Relaxed structures from a DFT study of these cases:
- interstitial C in Al6Re (Cmcm)
- the rearranged defect that began as C on Al's site in Al6Re (Cmcm)
- interstitial C next to a vacancy of Al in Al6Re (Cmcm)
- interstitial C next to a vacancy of Re in Al6Re (Cmcm)

They can include metastable forms and reference structures, such as a clean host or a free molecule. Learned potentials proposed many of the starting structures, and made any amorphous part.

A periodic cell (Al192CRe32), relaxed in r2SCAN:
225
Lattice="0 13.1501 -8.9985 0 13.1501 8.9985 15.1758 0 8.9985" pbc="T T T"
Al 0.002 12.275 -8.114
Al 1.388 14.531 -6.768
Re 0.006 10.145 -6.747
Al 1.34 9.841 -4.505
Al 2.472 13.11 -4.547
Al 5.116 13.11 -4.547
Al 1.318 16.483 -4.514
Al 0 7.449 -3.59
Al 3.794 10.716 -3.595
Al 0.018 14.01 -3.585
Al 7.57 14.01 -3.585
C 3.794 14.502 -3.48
Al 1.371 5.209 -2.272
Al 1.379 11.763 -2.25
Al 6.209 11.763 -2.25
Re 0.036 16.157 -2.262
Re 7.552 16.157 -2.262
Al 1.421 18.354 -2.349
Re 3.794 19.481 -2.285
Al 2.422 8.478 -2.235
Al 5.166 8.478 -2.235
Re 0.005 9.586 -2.247
Al 8.955 11.792 -2.24
Re 3.794 12.829 -2.22
Al 2.428 15.156 -2.069
Al 5.16 15.156 -2.069
Al 3.794 17.33 -0.982
Al 0.017 7.454 -0.895
Al 3.794 10.668 -0.908
Al 0.027 14.02 -0.906
Al 7.561 14.019 -0.906
Al 0.013 20.589 -0.905
Al 1.332 3.293 -0.011
Al 2.463 6.518 0.008
Al 5.124 6.518 0.008
Al 1.332 9.857 0.008
Al 6.255 9.857 0.008
Al 8.919 9.856 0.004
Al 2.466 13.087 0.015
Al 5.122 13.087 0.015
Al 12.711 13.15 0.001
Al 10.048 13.174 -0.001
Al 8.914 16.415 -0.003
Al 1.324 16.556 0.008
Al 6.264 16.556 0.008
Al 2.459 19.664 -0.011
Al 5.129 19.664 -0.011
Al 1.321 23.028 0.001
Al 3.794 15.511 0.757
Al 3.794 22.09 0.845
Al 7.595 5.69 0.889
Al 3.794 8.903 0.857
Al 11.381 9 0.916
Al 7.604 12.28 0.914
Al 11.38 15.565 0.906
Al 7.612 18.881 0.936
Al 3.794 2.474 0.986
Re 3.794 0.26 2.194
Re 7.6 3.57 2.248
Al 2.407 4.618 2.217
Al 5.181 4.618 2.217
Al 1.356 7.932 2.177
Al 6.232 7.932 2.177
Al 12.753 11.226 2.245
Re 3.794 13.432 2.239
Al 1.378 14.528 2.234
Al 6.21 14.528 2.234
Al 13.807 14.52 2.235
Re 7.592 16.719 2.249
Al 2.433 17.796 2.235
Al 5.155 17.796 2.235
Al 10.013 17.803 2.247
Al 12.752 17.811 2.246
Re 3.794 19.998 2.24
Al 1.379 21.089 2.23
Al 6.209 21.089 2.23
Al 2.429 24.364 2.208
Al 5.159 24.364 2.208
Re 3.794 6.81 2.311
Re 11.388 6.858 2.251
Al 8.97 7.945 2.267
Re 7.59 10.142 2.254
Al 2.415 11.231 2.262
Al 5.173 11.231 2.262
Al 10.012 11.233 2.25
Re 11.387 13.431 2.255
Al 8.958 14.515 2.259
Al 8.957 21.1 2.27
Al 3.794 9.066 3.509
Al 3.794 15.612 3.516
Al 0.02 5.732 3.575
Al 7.567 5.732 3.575
Al 11.386 8.987 3.61
Al 0.01 12.272 3.606
Al 7.578 12.272 3.606
Al 15.147 12.293 3.566
Al 11.384 15.567 3.598
Al 0.014 18.846 3.613
Al 7.574 18.846 3.613
Al 3.794 22.15 3.555
Al 3.794 2.283 3.763
Al 6.27 3.333 4.485
Al 8.919 3.294 4.499
Al 10.059 6.55 4.496
Al 12.719 6.567 4.501
Al 2.4 6.879 4.531
Al 5.188 6.879 4.531
Al 1.333 9.796 4.503
Al 6.255 9.796 4.503
Al 8.922 9.882 4.506
Al 13.85 9.876 4.503
Al 10.052 13.147 4.502
Al 2.467 13.178 4.492
Al 5.121 13.178 4.492
Al 12.715 13.154 4.51
Al 1.333 16.424 4.491
Al 6.255 16.424 4.491
Al 8.924 16.443 4.501
Al 13.845 16.445 4.499
Al 2.468 19.746 4.495
Al 5.12 19.746 4.495
Al 10.045 19.717 4.501
Al 12.704 19.7 4.496
Al 6.247 22.991 4.494
Al 8.914 23.026 4.503
Al 3.794 4.655 4.76
Al 11.375 4.153 5.417
Al 7.661 7.448 5.425
Al 3.794 10.725 5.42
Al 11.388 10.739 5.411
Al 7.594 14.022 5.403
Al 3.794 17.301 5.391
Al 11.388 17.303 5.417
Al 7.587 20.599 5.409
Al 15.102 20.598 5.425
Al 11.375 23.889 5.411
Al 6.167 5.204 6.649
Al 9.995 1.919 6.749
Al 12.746 1.925 6.747
Al 12.76 8.497 6.745
Al 1.373 11.783 6.732
Al 6.215 11.783 6.732
Re 3.794 12.881 6.733
Al 2.422 15.077 6.737
Al 5.166 15.077 6.737
Al 10.017 15.075 6.747
Al 12.768 15.07 6.749
Re 7.591 16.161 6.743
Al 6.217 18.359 6.727
Re 3.794 19.435 6.748
Al 10.003 21.647 6.745
Al 8.946 5.207 6.773
Al 13.803 5.209 6.755
Re 11.385 6.298 6.751
Al 2.425 8.529 6.821
Al 5.163 8.529 6.821
Al 10.025 8.507 6.756
Re 7.6 9.588 6.761
Al 8.961 11.789 6.759
Al 13.809 11.792 6.759
Re 11.384 12.874 6.753
Al 8.961 18.359 6.755
Al 13.818 18.357 6.773
Re 11.379 19.449 6.751
Al 12.738 21.657 6.756
Re 7.583 22.736 6.751
Re 15.164 22.738 6.761
Re 11.379 26.024 6.753
Al 11.37 4.167 8.104
Al 7.575 7.439 8.093
Al 11.389 10.74 8.101
Al 3.794 10.773 8.121
Al 7.594 14.028 8.09
Al 3.794 17.275 8.068
Al 11.394 17.317 8.104
Al 7.571 20.605 8.104
Al 11.375 23.89 8.101
Al 13.838 3.281 8.992
Al 10.051 6.595 8.998
Al 12.714 6.589 9
Al 6.266 9.878 8.999
Al 8.926 9.854 9.005
Al 13.844 9.856 9.002
Al 10.053 13.15 9
Al 2.46 13.181 8.972
Al 5.127 13.181 8.972
Al 12.716 13.174 8.998
Al 6.256 16.444 8.987
Al 8.926 16.431 8.992
Al 13.849 16.415 8.996
Al 10.05 19.739 9
Al 12.713 19.745 8.998
Al 13.838 23.005 9.005
Al 15.168 5.69 9.887
Al 11.383 9 9.914
Al 7.586 12.275 9.883
Al 15.16 12.28 9.913
Al 11.384 15.565 9.905
Al 15.152 18.881 9.935
Re 15.164 3.57 11.247
Re 11.376 6.858 11.249
Re 7.581 10.145 11.25
Al 10.011 11.226 11.244
Al 12.752 11.233 11.249
Al 6.2 14.531 11.229
Al 8.957 14.52 11.234
Re 15.172 16.719 11.248
Al 10.012 17.811 11.244
Al 12.75 17.803 11.246
Al 13.794 7.945 11.266
Re 15.174 10.142 11.252
Re 11.376 13.431 11.253
Al 13.805 14.515 11.257
Al 13.806 21.1 11.269
Al 11.377 8.987 12.609
Al 7.616 12.293 12.564
Al 11.379 15.567 12.597
Al 13.842 9.882 13.505
Al 12.712 13.147 13.501
Al 10.048 13.154 13.508
Al 13.84 16.443 13.5
Al 15.17 14.022 14.402
Re 15.172 16.161 15.742
Al 13.802 11.789 15.758
Al 15.169 14.028 17.089

A periodic cell (Al192CRe32), relaxed in r2SCAN:
225
Lattice="0 13.1501 -8.9985 0 13.1501 8.9985 15.1758 0 8.9985" pbc="T T T"
Re 0.021 10.166 -6.756
Al 1.381 14.438 -6.722
Al 1.335 9.879 -4.497
Al 2.482 13.117 -4.493
Al 5.149 13.143 -4.464
Al 1.334 16.489 -4.498
Al -0.001 7.452 -3.598
Al 3.804 10.729 -3.584
Al 7.589 14.027 -3.599
Al 3.808 17.306 -3.571
Al 0.006 20.593 -3.579
Al 1.344 5.213 -2.256
Al 2.42 8.493 -2.27
Re 0 9.585 -2.251
Al 1.369 11.788 -2.262
Al 8.947 11.78 -2.27
Al 2.424 15.071 -2.254
Re 0.004 22.742 -2.25
Al 5.158 8.473 -2.226
Al 6.218 11.778 -2.245
Re 3.797 12.868 -2.233
Al 5.165 15.074 -2.236
Re 0.007 16.16 -2.247
Re 7.589 16.162 -2.244
Al 1.375 18.367 -2.229
Re 3.8 19.45 -2.245
Al 3.783 10.727 -0.897
Al 0.002 14.004 -0.923
Al 7.572 14.017 -0.909
Al 3.794 17.322 -0.885
Al 1.216 2.789 0.03
Al 5.115 6.505 0.009
Al 2.462 6.658 -0.008
Al 1.334 9.844 -0.003
Al 6.253 9.876 0.001
Al 8.913 9.86 -0.001
Al 2.459 13.149 0.002
Al 5.124 13.141 0.008
Al 12.639 13.05 -0.023
Al 10.026 13.17 -0.01
Al 1.334 16.425 -0.002
Al 6.258 16.437 0.005
Al 8.922 16.423 0.007
Al 5.128 19.734 0.004
Al 2.467 19.752 0.001
Al 1.336 22.994 0.005
C 0.917 0.729 0.4
Al 0.029 5.702 0.892
Al 7.589 5.702 0.91
Al 3.807 8.99 0.915
Al 11.386 9.002 0.897
Al 0 12.29 0.919
Al 7.583 12.287 0.912
Al 15.059 12.321 0.929
Al 3.795 15.558 0.897
Al 11.406 15.578 0.9
Al 7.59 18.849 0.9
Al 0.003 18.85 0.879
Al 3.811 22.157 0.923
Al 3.881 2.426 0.986
Al 2.406 4.625 2.183
Re 3.79 6.84 2.246
Re 11.382 6.866 2.244
Al 6.214 7.935 2.236
Al 8.96 7.947 2.247
Re 7.585 10.144 2.248
Al 2.423 11.219 2.232
Al 10.004 11.237 2.245
Re 11.379 13.437 2.243
Al 6.216 14.515 2.245
Al 2.426 17.808 2.231
Al 5.166 17.805 2.248
Al 10.011 17.801 2.242
Al 6.222 21.088 2.248
Al 8.961 21.086 2.241
Re 3.882 0.266 2.304
Re 0.001 3.594 2.265
Re 7.603 3.574 2.257
Al 5.164 4.643 2.282
Al 1.374 7.947 2.267
Al 5.165 11.229 2.263
Al 12.748 11.227 2.282
Re 3.79 13.427 2.251
Al 1.366 14.517 2.253
Al 8.964 14.523 2.254
Re 7.584 16.718 2.254
Al 12.756 17.817 2.261
Re 3.798 20.006 2.252
Al 1.375 21.099 2.254
Al 2.452 24.39 2.282
Al 5.197 24.363 2.277
Al 13.773 14.574 2.398
Al 3.786 2.407 3.634
Al -0.001 5.737 3.572
Al 7.591 5.712 3.595
Al 3.792 8.97 3.604
Al 11.382 9.003 3.587
Al 0.004 12.242 3.611
Al 7.583 12.278 3.599
Al 15.152 12.269 3.644
Al 3.782 15.57 3.584
Al 11.379 15.574 3.6
Al 7.584 18.859 3.589
Al 3.792 22.135 3.607
Al 6.265 3.298 4.51
Al 8.922 3.293 4.499
Al 2.464 6.555 4.498
Al 5.128 6.572 4.498
Al 10.047 6.596 4.495
Al 12.711 6.588 4.488
Al 1.338 9.853 4.488
Al 6.262 9.853 4.497
Al 8.923 9.862 4.496
Al 13.85 9.866 4.497
Al 2.472 13.137 4.479
Al 10.047 13.147 4.495
Al 12.7 13.126 4.508
Al 5.133 13.169 4.5
Al 6.254 16.421 4.501
Al 8.914 16.448 4.501
Al 1.326 16.5 4.476
Al 13.844 16.492 4.519
Al 2.459 19.702 4.497
Al 5.119 19.726 4.511
Al 10.048 19.727 4.501
Al 12.714 19.725 4.501
Al 6.259 22.998 4.51
Al 8.919 22.986 4.499
Al 11.369 4.188 5.377
Al 7.589 7.444 5.411
Al 3.813 10.744 5.377
Al 11.381 10.728 5.415
Al 7.592 14.02 5.407
Al 15.169 14.045 5.385
Al 3.801 17.297 5.4
Al 11.379 17.317 5.409
Al 7.58 20.578 5.419
Al 11.375 23.886 5.377
Al 1.375 11.787 6.618
Al 2.4 15.057 6.626
Al 9.99 1.918 6.735
Al 12.703 1.96 6.697
Al 8.956 5.216 6.75
Al 13.791 5.233 6.729
Re 11.373 6.309 6.743
Al 2.427 8.497 6.733
Al 5.174 8.494 6.746
Re 7.594 9.583 6.747
Al 6.224 11.783 6.736
Al 13.81 11.789 6.739
Re 11.384 12.874 6.745
Al 12.756 15.074 6.739
Al 10.001 21.637 6.745
Al 12.752 21.653 6.749
Re 11.342 26.016 6.724
Al 6.22 5.214 6.762
Al 10.011 8.505 6.754
Al 12.753 8.502 6.756
Al 8.964 11.785 6.756
Re 3.799 12.865 6.753
Al 5.164 15.066 6.763
Al 10.013 15.072 6.753
Re 7.592 16.154 6.75
Al 6.198 18.339 6.762
Al 8.955 18.36 6.753
Al 13.806 18.365 6.766
Re 3.77 19.416 6.768
Re 11.381 19.45 6.753
Re 7.582 22.722 6.754
Al 11.366 4.16 8.073
Al 7.591 7.455 8.104
Al 15.154 7.452 8.092
Al 3.804 10.703 8.061
Al 11.391 10.745 8.101
Al 7.608 14.017 8.095
Al 3.691 17.225 8.079
Al 11.383 17.31 8.094
Al 7.57 20.592 8.108
Al 15.17 20.619 8.107
Al 11.358 23.867 8.056
Al 13.845 3.413 8.975
Al 12.713 6.544 8.999
Al 10.051 6.581 8.997
Al 6.266 9.872 8.999
Al 8.927 9.867 8.998
Al 13.848 9.879 8.992
Al 2.631 13.122 9.03
Al 5.192 13.151 9.014
Al 10.06 13.151 8.996
Al 12.72 13.155 8.994
Al 8.921 16.439 9.001
Al 13.846 16.427 8.994
Al 6.258 16.459 9
Al 10.047 19.729 8.998
Al 12.711 19.739 8.997
Al 13.844 23.064 8.989
Al 11.388 8.983 9.889
Al 7.619 12.284 9.924
Al 11.383 15.575 9.909
Re 11.378 6.855 11.247
Al 13.804 7.937 11.219
Re 15.173 10.137 11.24
Al 12.755 11.23 11.239
Re 11.385 13.433 11.24
Al 8.97 14.52 11.249
Re 15.173 16.725 11.233
Al 12.75 17.813 11.232
Al 13.808 21.115 11.229
Re 7.6 10.135 11.252
Al 10.02 11.224 11.252
Al 6.254 14.52 11.294
Al 13.804 14.517 11.266
Al 10.014 17.811 11.258
Al 11.388 8.988 12.582
Al 7.598 12.262 12.615
Al 11.382 15.564 12.599
Al 15.169 18.881 12.563
Al 13.843 9.85 13.492
Al 12.703 13.14 13.492
Al 10.043 13.157 13.485
Al 13.823 16.488 13.473
Al 15.167 14.102 14.268
Al 13.783 11.776 15.738
Re 15.141 16.188 15.692
Al 14.934 13.984 16.883

A periodic cell (Al191CRe32), relaxed in r2SCAN:
224
Lattice="0 13.1501 -8.9985 0 13.1501 8.9985 15.1758 0 8.9985" pbc="T T T"
Re 0.013 10.122 -6.732
Al 1.405 14.568 -6.649
Al 0.016 12.394 -5.673
Al 1.304 9.83 -4.474
Al 5.128 13.135 -4.472
Al 2.456 13.162 -4.462
Al 1.329 16.451 -4.481
Al 3.777 10.741 -3.592
Al 0.001 13.979 -3.618
Al 7.579 14.022 -3.587
Al 3.778 17.315 -3.574
Al 1.354 5.24 -2.28
Al 5.162 8.486 -2.255
Al 2.419 8.489 -2.236
Al 1.366 11.783 -2.235
Al 6.217 11.782 -2.236
Al 8.949 11.78 -2.24
Re 3.797 12.871 -2.229
Al 2.42 15.072 -2.225
Al 5.163 15.076 -2.236
Re 0.001 16.146 -2.243
Re 7.582 16.162 -2.248
Al 1.364 18.363 -2.234
Re 3.792 19.452 -2.242
Al 0.005 7.461 -0.895
Al 3.796 10.722 -0.903
Al -0.001 13.998 -0.92
Al 7.599 14.027 -0.896
Al 3.798 17.324 -0.884
Al 0 20.675 -0.818
Al 1.301 3.432 -0.023
Al 2.456 6.536 0.005
Al 5.12 6.576 0.005
Al 8.923 9.842 0.004
Al 1.327 9.889 0.007
Al 6.256 9.856 0.007
Al 2.458 13.121 0.013
Al 5.132 13.149 0.012
Al 12.802 13.148 -0.029
Al 10.082 13.163 -0.005
Al 1.327 16.436 0
Al 6.259 16.43 0.007
Al 8.92 16.457 0
Al 2.473 19.727 0.009
Al 5.132 19.749 0.006
Al 1.358 23.137 0.028
Al 3.766 2.405 0.933
Al 7.583 5.7 0.901
Al 3.785 8.992 0.915
Al 11.421 8.983 0.874
Al 7.607 12.274 0.895
Al 3.791 15.549 0.886
Al 11.389 15.567 0.886
Al 0.003 18.849 0.89
Al 7.579 18.856 0.911
Al 3.794 22.137 0.946
Re 7.583 3.568 2.25
Al 5.158 4.648 2.234
Re 11.389 6.858 2.245
Al 1.369 7.934 2.224
Al 8.972 7.947 2.243
Re 7.596 10.143 2.247
Al 10.05 11.219 2.23
Al 12.836 11.281 2.183
Re 11.405 13.435 2.231
Al 1.354 14.516 2.229
Al 8.973 14.517 2.233
Al 13.838 14.515 2.201
Re -0.001 16.725 2.243
Al 2.422 17.8 2.243
Al 5.171 17.796 2.236
Al 12.75 17.806 2.239
Al 1.384 21.106 2.228
Al 8.956 21.09 2.247
Re 3.797 0.275 2.295
Al 2.419 4.664 2.289
Re 3.793 6.854 2.251
Al 6.222 7.94 2.259
Re 0.001 10.143 2.263
Al 2.421 11.222 2.268
Al 5.17 11.23 2.257
Re 3.788 13.429 2.258
Al 6.224 14.509 2.25
Re 7.593 16.713 2.253
Al 10.011 17.804 2.252
Re 3.801 19.986 2.265
Al 6.218 21.079 2.273
Al 5.168 24.37 2.274
Al 2.422 24.298 2.452
Al 3.806 2.427 3.62
Al 7.591 5.709 3.588
Al 3.814 8.98 3.606
Al 11.411 9.021 3.558
Al 7.609 12.283 3.581
Al 3.805 15.586 3.568
Al 11.404 15.566 3.578
Al 7.592 18.846 3.6
Al 0.006 18.88 3.569
Al 3.808 22.103 3.64
Al 6.254 3.31 4.506
Al 8.911 3.284 4.496
Al 2.453 6.591 4.509
Al 5.122 6.555 4.497
Al 10.053 6.6 4.496
Al 12.709 6.56 4.492
Al 1.329 9.765 4.492
Al 6.267 9.886 4.498
Al 8.931 9.854 4.489
Al 13.858 9.92 4.489
Al 5.126 13.147 4.505
Al 2.455 13.233 4.47
Al 10.069 13.158 4.484
Al 12.735 13.154 4.483
Al 6.257 16.436 4.502
Al 8.923 16.423 4.499
Al 13.849 16.426 4.495
Al 1.318 16.464 4.495
Al 2.457 19.74 4.504
Al 5.129 19.694 4.51
Al 10.05 19.733 4.504
Al 12.711 19.742 4.508
Al 6.254 23.023 4.513
Al 8.912 23 4.502
Al 11.365 4.165 5.409
Al 15.155 7.442 5.419
Al 7.589 7.451 5.393
Al 11.381 10.72 5.412
Al 3.786 10.78 5.354
Al 7.589 14.016 5.397
Al 3.784 17.314 5.393
Al 11.387 17.313 5.388
Al 7.584 20.59 5.405
Al 11.371 23.873 5.417
Al 15.162 20.561 5.476
Al 1.297 11.763 6.56
Al 10.006 1.941 6.75
Al 12.746 1.912 6.718
Al 8.957 5.212 6.741
Re 11.373 6.307 6.75
Al 5.178 8.482 6.702
Al 12.753 8.506 6.734
Re 7.593 9.581 6.747
Al 8.964 11.781 6.734
Re 11.379 12.87 6.741
Al 10.009 15.068 6.74
Al 12.757 15.065 6.74
Al 13.804 18.35 6.748
Al 8.959 18.351 6.744
Re 11.339 26.027 6.732
Al 6.213 5.213 6.765
Al 13.786 5.237 6.766
Al 2.41 8.499 6.805
Al 10.01 8.501 6.757
Re 15.171 9.589 6.756
Al 6.218 11.782 6.759
Al 13.801 11.787 6.758
Re 3.749 12.864 6.765
Al 2.319 15.094 6.755
Al 5.143 15.055 6.755
Re 7.58 16.147 6.751
Al 6.213 18.347 6.761
Re 3.792 19.431 6.758
Re 11.383 19.445 6.752
Al 10.009 21.644 6.753
Al 12.754 21.663 6.822
Re 7.583 22.726 6.753
Re 15.17 22.745 6.752
C 1.821 13.357 7.674
Al 3.877 10.632 8.019
Al 0.009 13.967 8.042
Al 11.385 4.173 8.097
Al 7.595 7.436 8.083
Al 11.387 10.741 8.097
Al 7.588 14.009 8.087
Al 3.792 17.278 8.093
Al 11.375 17.294 8.075
Al 7.584 20.586 8.092
Al 11.384 23.91 8.106
Al 13.852 3.242 8.986
Al 10.044 6.563 9.002
Al 12.703 6.607 8.998
Al 6.265 9.811 9.008
Al 8.918 9.874 8.998
Al 13.843 9.867 9.005
Al 10.045 13.144 8.991
Al 5.118 13.18 9.015
Al 12.71 13.158 8.999
Al 6.248 16.411 9.006
Al 8.913 16.435 8.998
Al 13.84 16.426 8.997
Al 10.049 19.73 8.998
Al 12.711 19.69 9.001
Al 13.904 23.183 9.008
Al 2.517 12.651 9.298
Al 15.147 5.734 9.924
Al 11.376 8.993 9.901
Al 7.573 12.278 9.908
Al 15.158 12.3 9.941
Al 11.381 15.574 9.908
Re 15.174 3.586 11.24
Al 10.003 11.232 11.247
Al 12.751 11.233 11.249
Re 11.37 13.431 11.24
Al 8.952 14.517 11.244
Al 12.748 17.805 11.24
Al 13.817 21.107 11.231
Re 11.377 6.859 11.252
Al 13.796 7.952 11.258
Re 7.582 10.141 11.252
Al 6.213 14.516 11.282
Al 13.801 14.513 11.301
Al 10.006 17.81 11.252
Al 15.169 5.711 12.607
Al 11.371 9.002 12.586
Al 7.584 12.281 12.598
Al 11.372 15.569 12.594
Al 15.17 12.233 12.663
Al 13.83 9.828 13.504
Al 12.676 13.144 13.486
Al 10.029 13.156 13.492
Al 13.818 16.506 13.483
Al 15.073 14.124 14.291
Al 13.755 11.808 15.678
Re 15.129 16.215 15.726

A periodic cell (Al191CRe32), relaxed in r2SCAN:
224
Lattice="0 13.1501 -8.9985 0 13.1501 8.9985 15.1758 0 8.9985" pbc="T T T"
Al 0.118 12.379 -7.959
Re 0.015 10.151 -6.749
Al 1.287 14.601 -6.59
Al 1.331 9.84 -4.491
Al 2.464 13.137 -4.528
Al 5.098 13.269 -4.545
Al 1.329 16.513 -4.487
Al 3.804 17.271 -3.655
Al 0.004 7.427 -3.586
Al 3.809 10.743 -3.624
Al 7.606 14.018 -3.589
Al 1.387 5.189 -2.257
Al 2.429 8.487 -2.256
Al 1.358 11.792 -2.296
Al 6.215 11.792 -2.302
Re 3.788 12.876 -2.28
Al 2.422 15.073 -2.263
Al 5.17 15.068 -2.255
Re -0.001 16.161 -2.251
Re 7.599 16.154 -2.252
Re 3.796 19.437 -2.26
Al 5.16 8.488 -2.235
Re 0 9.574 -2.248
Al 8.975 11.784 -2.218
Al 1.377 18.365 -2.227
Re 0.004 22.724 -2.245
Al 0.011 7.439 -0.914
Al 3.787 10.738 -0.93
Al 7.6 14.022 -0.903
Al 3.79 17.285 -0.949
Al 1.313 3.457 0.011
Al 2.456 6.52 0.002
Al 5.12 6.527 -0.001
Al 8.926 9.845 0.002
Al 1.326 9.883 -0.013
Al 6.257 9.892 -0.011
Al 5.129 13.136 -0.02
Al 2.464 13.154 -0.02
Al 10.091 13.156 0.005
Al 12.827 13.201 0.029
Al 1.331 16.418 -0.006
Al 6.26 16.446 -0.01
Al 8.923 16.446 -0.005
Al 5.121 19.693 -0.009
Al 2.465 19.752 -0.009
Al 1.328 22.91 0.011
C 1.796 0.37 0.816
Al 7.609 5.714 0.921
Al 3.798 8.981 0.87
Al 11.395 8.976 0.895
Al 7.607 12.28 0.901
Al 3.802 15.578 0.905
Al 11.381 15.565 0.915
Al 0.008 18.841 0.887
Al 7.587 18.863 0.91
Al 3.824 22.144 0.892
Re 3.713 0.252 2.155
Re 7.577 3.555 2.236
Al 5.156 4.653 2.24
Re 3.789 6.866 2.242
Al 6.214 7.941 2.216
Al 1.372 7.955 2.219
Re 7.591 10.14 2.244
Re 0 10.153 2.247
Al 2.427 11.229 2.214
Al 5.169 11.23 2.24
Al 10.016 11.22 2.239
Re 3.799 13.433 2.234
Al 1.372 14.518 2.234
Al 6.216 14.518 2.237
Re 7.587 16.721 2.247
Al 2.426 17.808 2.228
Al 12.733 17.808 2.221
Re 3.796 20.005 2.243
Al 6.214 21.094 2.227
Al 2.41 4.67 2.268
Re 11.385 6.848 2.253
Al 8.959 7.934 2.263
Al 12.766 11.245 2.25
Re 11.364 13.43 2.261
Al 8.954 14.517 2.25
Al 5.163 17.805 2.263
Al 10.004 17.81 2.252
Al 1.371 21.078 2.267
Al 8.954 21.096 2.265
Al 2.417 24.335 2.27
Al 5.143 24.386 2.303
Al 13.768 14.529 2.356
Al 3.788 2.493 3.306
Al 7.561 5.682 3.602
Al 3.782 9.005 3.568
Al 11.381 8.995 3.585
Al 7.575 12.271 3.592
Al 3.766 15.562 3.607
Al 11.371 15.569 3.604
Al 7.578 18.858 3.599
Al 3.791 22.125 3.6
Al 15.131 12.229 3.702
Al 6.239 3.209 4.472
Al 8.912 3.301 4.5
Al 2.459 6.575 4.495
Al 5.117 6.596 4.491
Al 10.052 6.552 4.499
Al 12.713 6.582 4.505
Al 6.258 9.833 4.486
Al 13.839 9.832 4.498
Al 1.336 9.868 4.485
Al 8.92 9.866 4.497
Al 2.464 13.113 4.459
Al 10.041 13.135 4.501
Al 12.692 13.138 4.511
Al 5.121 13.174 4.492
Al 6.26 16.426 4.488
Al 1.303 16.522 4.468
Al 8.915 16.453 4.503
Al 13.828 16.477 4.515
Al 2.465 19.685 4.498
Al 5.124 19.742 4.505
Al 10.046 19.718 4.504
Al 12.704 19.731 4.506
Al 6.261 22.969 4.501
Al 8.922 23.043 4.51
Al 11.398 4.142 5.427
Al 7.593 7.436 5.403
Al 3.822 10.742 5.388
Al 11.381 10.718 5.416
Al 7.597 14.019 5.391
Al 15.159 14.047 5.391
Al 3.833 17.321 5.425
Al 11.37 17.307 5.416
Al 7.596 20.59 5.418
Al 15.169 20.598 5.414
Al 11.405 23.882 5.436
Al 0.016 13.981 5.465
Al 2.472 15.152 6.415
Al 6.211 5.193 6.705
Al 2.425 8.484 6.709
Al 10.007 8.487 6.745
Re 7.59 9.577 6.742
Al 1.425 11.737 6.682
Al 6.215 11.778 6.668
Al 13.802 11.778 6.744
Re 3.805 12.916 6.724
Al 5.19 15.098 6.719
Al 10.004 15.063 6.747
Al 6.214 18.358 6.74
Al 10.014 21.653 6.75
Al 10.041 1.925 6.757
Al 12.808 1.903 6.777
Al 8.964 5.205 6.758
Al 13.814 5.189 6.762
Re 11.388 6.292 6.753
Al 5.16 8.503 6.781
Al 12.752 8.496 6.751
Al 8.958 11.781 6.762
Re 11.382 12.864 6.752
Al 12.747 15.072 6.751
Re 0.03 16.135 6.764
Re 7.588 16.15 6.751
Al 8.955 18.359 6.76
Al 13.8 18.359 6.759
Re 3.794 19.432 6.762
Re 11.379 19.446 6.756
Al 12.753 21.65 6.776
Re 7.591 22.735 6.751
Re 11.43 26.023 6.773
Al 11.409 4.165 8.117
Al 7.572 7.446 8.093
Al 3.722 10.749 8.067
Al 11.379 10.733 8.102
Al 0.636 14.004 8.134
Al 7.563 13.995 8.08
Al 15.171 14.008 8.078
Al 11.366 17.305 8.102
Al 7.576 20.599 8.102
Al 15.164 20.587 8.093
Al 11.405 23.907 8.135
Al 3.809 17.236 8.25
Al 3.272 14.539 8.896
Al 13.887 3.151 9.018
Al 10.044 6.574 9.001
Al 12.702 6.631 8.996
Al 8.908 9.846 9.001
Al 6.244 9.94 8.985
Al 13.84 9.851 9.001
Al 5.167 12.852 9.006
Al 10.053 13.179 8.999
Al 12.711 13.152 9.002
Al 8.908 16.398 9.002
Al 13.838 16.433 8.995
Al 6.243 16.516 8.99
Al 10.049 19.741 9.001
Al 12.711 19.703 9.006
Al 13.87 23.059 9.006
Al 15.127 5.747 9.922
Al 11.37 9.006 9.922
Al 7.644 12.286 9.93
Al 15.173 12.289 9.905
Al 11.378 15.569 9.919
Al 6.134 14.521 11.119
Re 15.172 16.716 11.239
Al 10.003 17.801 11.239
Al 13.806 21.096 11.234
Re 15.143 3.62 11.27
Re 11.373 6.863 11.254
Al 13.791 7.967 11.269
Re 7.583 10.144 11.255
Al 10.011 11.23 11.26
Al 12.755 11.234 11.25
Re 11.381 13.43 11.256
Al 8.936 14.501 11.279
Al 13.802 14.516 11.255
Al 12.751 17.795 11.257
Al 15.166 5.748 12.588
Al 11.375 8.998 12.611
Al 7.553 12.28 12.604
Al 15.172 12.292 12.591
Al 11.369 15.564 12.601
Al 15.156 18.87 12.566
Al 13.848 9.863 13.503
Al 10.063 13.119 13.512
Al 12.727 13.164 13.509
Al 13.848 16.397 13.506
Al 13.857 11.796 15.769
